Computed values

Within r2SCAN meta-GGA, GaSb (F-43m) with a substitutional sulfur concentration of 1.1×10²¹ cm⁻³ (6.25% of the antimony sublattice) (periodic dopant array, charge state q = 0, cell fixed to the undoped r2SCAN+rVV10 lattice, no SOC) (remark: not checked against measurements) is found to have a shift on doping of the lowest level into which the conduction band edge splits of -0.474 eV, a spectral weight of the lowest level into which the conduction band edge splits of 80 %, a shift on doping of the second-lowest level into which the conduction band edge splits of 0.832 eV and a spectral weight of the second-lowest level into which the conduction band edge splits of 12 %.

An O atom (bonded to 3 Ga; 2.86 Å from the defect) at interstitial H (charge -1; as a hydroxyl; nearest metals Ga at 2.4 Å, Ga at 2.6 Å, Ga at 3.0 Å, Ga at 3.4 Å and Ga at 3.4 Å) in am-Ga2O3 was studied in HSE06 on r2SCAN geometries (remark: such values missed their lab check; a learned potential made the glass; metals trap two of the electrons; includes a lasting rearrangement of the glass), where its quadrupole coupling C_Q of ¹⁷O equals 6.56 MHz.